Calculated properties

[r2SCAN + harmonic transition-state theory] near-interface N dangling bond with two Si back bonds for Si₃N₄ on polar-oriented Al₀.₂₅Ga₀.₇₅N, 2.7 Å into the amorphous Si3N4 from interface 1, the metal face, (0001), of Al0.25Ga0.75N against Si3N4, total charge 0, reaction: N-H → bare N + H on a nearby anion (remark: one path at one site in one model; only H's modes are counted; no tunnelling; not checked against measurements): kinetic isotope effect on the forward rate, hydrogen over deuterium (at 125 °C) = 3.5, kinetic isotope effect on the forward rate, hydrogen over deuterium (at 400 °C) = 2.2, kinetic isotope effect on the reverse rate, hydrogen over deuterium (at 125 °C) = 3.4, kinetic isotope effect on the reverse rate, hydrogen over deuterium (at 400 °C) = 2.2
[HSE] monoclinic hafnium(IV) oxide (P2₁/c, #14), O vacancy, charge-state-specific ground-state geometry (remark: the supercell may bias an open shell's anisotropy; not checked against measurements): change in formation energy at a hydrostatic volume change of -1.5% (charge +1, Fermi level at the valence band top) = -36 meV, change in formation energy at a hydrostatic volume change of +1.5% (charge +1, Fermi level at the valence band top) = 20 meV, change in formation energy at -2% biaxial strain in the (001) plane (charge +1, Fermi level at the valence band top) = -149 meV, change in formation energy at +2% biaxial strain in the (001) plane (charge +1, Fermi level at the valence band top) = 38 meV, change in formation energy at -1% strain under uniaxial stress along [100] (charge +1, Fermi level at the valence band top) = -36 meV, change in formation energy at +1% strain under uniaxial stress along [100] (charge +1, Fermi level at the valence band top) = 31 meV
[detailed balance with unit sticking on RPBE//rev-vdW-DF2] cyclo[CH(SiCl₃)CHCHCHCH] adsorbed on δ-phase Ni₂Si(100) with Ni termination (axes b < a < c) (remark: the same calculation in rev-vdW-DF2 missed its lab check on binding energies): log10 of the desorption rate constant in s⁻¹ (200 °C) = 10.8, log10 of the desorption rate constant in s⁻¹ (300 °C) = 12.2, log10 of the desorption rate constant in s⁻¹ (400 °C) = 13.1
[r2SCAN+rVV10] SiH4 adsorbed on bare amorphous Al2O3, coverage 0.90 per nm², intact (remark: one small patch, and a learned potential made the glass; at best metastable, as a reacted form is lower in r2SCAN+rVV10): net Bader charge on the adsorbate = 0.01 e, vacuum level shift on adsorption = -0.61 eV
[r²SCAN] non-crystalline In–Ga–Zn oxide with [In]:[Ga]:[Zn] = 1:1:4, In atom (bonded to 5 O at 2.10 to 2.27 Å), no defects, quench #3 (remark: such values missed their lab check, which had only other elements; a learned potential made the glass): quadrupole coupling C_Q of ¹¹⁵In = -105 MHz, field-gradient asymmetry η = 0.79
[RPBE//rev-vdW-DF2] SiH₂OC(CH₃)(CHC(CH₃)(O))(a) → SiHOC(CH₃)(CHC(CH₃)(O))(a) + H(a) on iridium(211) (remark: not checked against measurements; a pose with a barely broken bond is lower): reaction energy (each species adsorbed separately) = -1.11 eV
[ωB97M-V/C-PCM//B3LYP-D4 with no outer waters and a literature proton hydration energy] the aqueous equilibrium [HfF3(OH)(H2O)2] ⇌ [HfF3(OH)2(H2O)]⁻ + H⁺ (remark: the same calculation in ωB97M-V/SMD missed its lab check): pKa at 25 °C = 2.7
[r²SCAN] non-crystalline In–Ga–Zn oxide with [In]:[Ga]:[Zn] = 1:2:1, Ga atom (bonded to 5 O; 3.87 Å from the defect) at interstitial H (charge -1; as H on metal; nearest metals Zn at 1.5 Å, Ga at 2.1 Å, In at 3.3 Å, Zn at 3.4 Å and Ga at 3.5 Å) (remark: such values missed their lab check; a learned potential made the glass; usually not the lowest form at this charge; includes a lasting rearrangement of the glass; the sign means little, as η is near 1): quadrupole coupling C_Q of ⁷¹Ga = 10.6 MHz, field-gradient asymmetry η = 0.92
[HSE06 ΔSCF on r2SCAN geometries] cubic boron monoarsenide (F4̄3m, #216), B vacancy, charge -3, atom: B with 4 As at 2.05 to 2.08 Å, 3.4 Å from the defect (remark: such values missed their lab check, which had only other elements): core-level B 1s binding-energy shift (relative to the perfect crystal) = -1.34 eV
[HSE] non-crystalline Al₂O₃ layer over a non-crystalline In₃GaZn₂O₈ underlayer, O atom (bonded to 2 Al at 1.71 to 1.73 Å and 1 In at 2.24 Å; 0.6 Å into the amorphous In3GaZn2O8 from the interface) in a stack (remark: one small model of the interface): intrinsic-atomic-orbital (IAO) charge of O (ground state) = -0.91 e
[ωB97M-V//ωB97X-D3(BJ)] gas-phase dissociation CF3CH=CF2⁻ → CF2CHCF2 + F⁻, parent molecule: 1,1,3,3,3-pentafluoropropene (remark: not checked against measurements): dissociation energy at 0 K = 1.72 eV
[GGA-PBEsol] β-Si₃N₄(0001) covered with NH₂ (6.0 nm⁻²) and NH (6.0 nm⁻²), band of the twist of NH2 bonded to Hf and Si (mixed with the rock of NH2 bonded to Hf and Si; the lower in wavenumber of 2 such; one mode per cell) at the reacting site after the step N-HfCl3* + NH3 → N-HfCl2(NH2)* + HCl (earlier: HfCl4 binds at N-H and loses Cl as HCl), cell area 1.5 nm² (remark: such values missed their lab check in r2SCAN+rVV10; the product may have lower forms): harmonic wavenumber = 926 cm-1
[r2SCAN+rVV10] TiO₂ (α-PbO₂ prototype, 8 f.u.) with 1 Al-for-Ti and 1 V-for-Ti substitutions, stress-free, lowest-energy arrangement identified (remark: this method missed its lab check; these methods wrongly put other TiO2 phases below rutile; the α-PbO2-type cell's phonons weren't tested): energy relative to the rutile phase = -30.5 meV per formula unit
[LAK on r2SCAN geometries] low-density a-InGaZnO₄ (ρ = 4.75 g/cm³), Ga atom (neighbours O at 1.82, 1.83 and 1.88 Å; nearest metal In at 3.12 Å; 1.8 Å from the defect) with the most spin in its sphere at an O vacancy holding one H (charge 0; as H on metal; the missing O was bonded to 2 In and 1 Ga; nearest metals Ga at 1.8 Å, In at 2.2 Å, In at 2.4 Å, Ga at 3.3 Å and Zn at 3.3 Å) (remark: not checked against measurements; a learned potential made the glass; it may ionize in a larger cell; the isotropic part lacks core polarization; this form is never the stable one in HSE06): isotropic ⁶⁹Ga hyperfine coupling = 2286 MHz, principal ⁶⁹Ga hyperfine value (smallest in size) = 2227 MHz, principal ⁶⁹Ga hyperfine value (middle in size) = 2230 MHz, principal ⁶⁹Ga hyperfine value (largest in size) = 2400 MHz
[scalar-relativistic r2SCAN] an isolated pair of neutral Li and Sb atoms, lowest electronic state found, the interaction energy over the bare nuclei's repulsion (remark: not checked against measurements): screening function (1.4 Å apart) = 0.00524, screening function (1.5 Å apart) = 0.00408, screening function (1.6 Å apart) = 0.00288, screening function (1.8 Å apart) = 0.00110, screening function (2 Å apart) = -0.000125, screening function (2.2 Å apart) = -0.00108
[rev-vdW-DF2] reaction RuCp2(g) + 2.024 Al(CH3)3(g) → RuAl(s) + 1.024 Al(CH3)2Cp(g) + 4/3 CpH(g) + 47/21 CH4(g) (remark: this method missed its lab check, putting depositions too far uphill): electronic reaction energy = -2.08 eV, reaction free energy with each gas at 1 bar (200 °C) = -2.75 eV, reaction free energy with each gas at 1 bar (300 °C) = -2.89 eV, reaction free energy with each gas at 1 bar (400 °C) = -3.02 eV